PET-OMat-S (machine-learned potential) predicts that rhombohedral NiAg$_2$Al$_5$ (R3m, #160) has a volume of 16 Å³/atom.